Ge3SiO8 in R-3
functional: DFT-r2SCAN
lowest Γ-point phonon frequency excluding acoustic modes (imaginary reported as negative): 192.5 cm-1
average lattice thermal conductivity at 300 K: 15.81 W/(m·K)
300 K lattice thermal conductivity (LTC) transverse to the c axis: 16.36 W/(m·K)
phonon thermal conductivity along the c-axis at 300 K: 14.71 W/(m·K)
Tr(κL)/3 at 300 K with zero isotopic mass variance: 16.29 W/(m·K)